Computed values

* amorphous indium gallium zinc oxide with an atomic ratio of In:Ga:Zn = 1:3:6, Ga atom (with a share of the trapped electrons; neighbours O at 1.88, 1.88 and 1.91 Å; nearest metal Ga at 2.53 Å; 1.62 Å from the defect) at an O vacancy (charge 0; the missing O was bonded to 1 In, 2 Ga and 1 Zn; nearest metals Ga at 1.6 Å, Ga at 1.7 Å, Zn at 1.8 Å, In at 2.8 Å and Ga at 3.2 Å): r²SCAN (remark: such values missed their lab check; a learned potential made the glass) ⁷¹Ga C_Q -8.9 MHz, η (EFG) 0.59